formula	space group	system	functional	remark	result
cubic aluminium antimonide	No. 216	interstitial lithium at an intrinsic stacking fault on the (111) plane, in the q = +1 charge state	r²SCAN (VASP)	not checked against measurements; uncertain by about 0.005 eV from the potential step across the fault	minimum segregation energy over sites in the planar fault, for the side of the polar fault on which the defect has the lower energy, negative if bound to the fault -0.012 eV
one In atom filling a single Si vacancy 2.6 Å beneath the Si/Ti-terminated (0001) facet of Ti5Si3	-	-	r²SCAN+rVV10 on rescaled rev-vdW-DF2 geometries	the same calculation in rev-vdW-DF2 missed its lab check on pure metals; the slab may have a lower magnetic state; reference state: run without spin, though it may be magnetic	E_seg (vs. equivalent site 5.1 Å deep, negative when this site is preferred) -0.09 eV
hexagonal titanium	No. 194	V substituting for Ti at the I2 intrinsic stacking fault on (0001)	RPBE on r²SCAN geometries	not checked against measurements; this method finds another magnetic state	segregation energy at the site closest to the fault plane (negative = bound) -0.096 eV
cubic platinum	No. 225	Pt-site Nb at the energy barrier top for 1/6[11-2] shear on (111)	RPBE on r²SCAN geometries	not checked against measurements	segregation energy at the site closest to the fault plane (negative = bound) -0.055 eV; E_seg at the most stable site near the fault, negative for binding -0.079 eV